Mg7Cu2Ga2 (space group C2/m) | r²SCAN | density of states at the Fermi level 0.33 per eV per atom
Ag₁₂AlSn₃ (space group P4/mmm) | r²SCAN | density of states at the Fermi level 0.29 per eV per atom
SrCaCuGe₂Si (space group Fmmm) | r²SCAN | density of states at the Fermi level 0.15 per eV per atom
BaYbCdSbP (space group Cmc21) | r²SCAN+rVV10 | density of states at the Fermi level 0.18 per eV per atom
YCu₄ZnGa₂ (space group R3̄m) | r²SCAN | density of states at the Fermi level 0.38 per eV per atom
TaBe₁₂ (space group I4/mmm) | r²SCAN | density of states at the Fermi level 0.19 per eV per atom
HgAsP (space group P1̄) | r²SCAN+rVV10 | density of states at the Fermi level 0.28 per eV per atom
Y₂CoSi₃ (space group Fmmm) | r²SCAN | density of states at the Fermi level 0.35 per eV per atom
SrLaRh₂N₂ (space group P4̄m2) | r²SCAN | density of states at the Fermi level 0.32 per eV per atom
Ag₂FeO₄ (space group Fddd) | r²SCAN+U | density of states at the Fermi level 0.21 per eV per atom
SrSbAs (space group Pm) | r²SCAN+rVV10 | density of states at the Fermi level 0.014 per eV per atom
LaScPd₂ (space group R3̄m) | r²SCAN | density of states at the Fermi level 0.76 per eV per atom
Zr₂Ni₂Cu (space group P4/mbm) | r²SCAN | density of states at the Fermi level 0.68 per eV per atom
Cu₃Au₇Al₂ (space group P1̄) | r²SCAN | density of states at the Fermi level 0.26 per eV per atom
La₂MnPd₃P₄ (space group P4̄m2) | r²SCAN | density of states at the Fermi level 0.32 per eV per atom
Tl₂U₃Te₆ (space group C2/m) | r²SCAN+rVV10 | density of states at the Fermi level 0.46 per eV per atom
CuGa₂S₄ (space group P4̄2m) | r²SCAN | density of states at the Fermi level 0.47 per eV per atom
ScHf₂Pd₂ (space group P4/mbm) | r²SCAN | density of states at the Fermi level 0.83 per eV per atom
Y₂AcS₄ (space group Cmcm) | r²SCAN | density of states at the Fermi level 0.26 per eV per atom
YMnIr (space group Imma) | r²SCAN | density of states at the Fermi level 0.63 per eV per atom
Sc₂MnSi₂ (space group P4/mbm) | r²SCAN | density of states at the Fermi level 0.42 per eV per atom
Ba₂Ag₅Zn₅ (space group Amm2) | r²SCAN | density of states at the Fermi level 0.48 per eV per atom
Ce₂Pt₄BeSi₃ (space group P4̄m2) | r²SCAN | density of states at the Fermi level 0.73 per eV per atom
Hf2Ta4Ga3C3 (space group C2/c) | r²SCAN | density of states at the Fermi level 0.26 per eV per atom